r²SCAN+rVV10 predicts that a substitutional silver impurity at the gallium site in gallium antimonide (GaSb) has a Bader charge of the Ag atom (defect charge -1) of -0.19 e and a Bader charge of the Ag atom (defect charge -2) of -0.21 e.

HSE06 hybrid DFT gives a substitutional nitrogen impurity at the oxygen site in cubic yttrium(III) oxide (space group Ia-3) (M_tot = 1 μ_B at q = 0, M_tot = 0 μ_B at q = -1) (remark: the host also self-traps holes; such barriers missed their lab check, and real ones can be far lower) a classical capture barrier from the configuration-coordinate curves (hole capture at charge -1) of 0.50 eV and a Marcus capture barrier (hole capture at charge -1) of 0.42 eV.

r2SCAN meta-GGA predicts that polar orthorhombic (Pca21) HfO2 with Y on 3.12% of the cation sites and V on 3.12% of the cation sites (stress-free, one quasi-random Hf30YVO64 cell, single domain, axis 1 the long one and 3 along the polarization as counted from fluorite) (remark: not checked against measurements) has an elastic constant C11 of 309 GPa, an elastic constant C22 of 392 GPa, an elastic constant C33 of 389 GPa, an elastic constant C23 of 125 GPa, an elastic constant C13 of 88 GPa and an elastic constant C12 of 117 GPa.

RPBE + transition-state theory with r²SCAN vibrations gives the Si adatom on Pd-terminated Fe2P-type Pd2Si(11-20) (ideal cut, lowest-energy termination) (remark: the same calculation in r2SCAN missed its lab check on pure metals' adatoms; the vibrations may not be converged with the k-points; a lower path may exist; no saddle was resolved above the path's highest minimum; the saddle point is unconfirmed; this ideal face wouldn't be stable in equilibrium; the crystal distorts easily, so it may depend on the cell; may be far off, as the crystal is nearly unstable) a log10 of the defect's own diffusion coefficient in cm²/s at 300 °C (across [001]) of -10.4, a log10 of the surface mass-transport diffusivity δD in cm³/s at 100 °C (across [001], stoichiometric crystal) of -32.3, a log10 of the surface mass-transport diffusivity δD in cm³/s at 300 °C (across [001], stoichiometric crystal) of -26.5 and a log10 of the surface mass-transport diffusivity δD in cm³/s at 400 °C (across [001], stoichiometric crystal) of -25.0.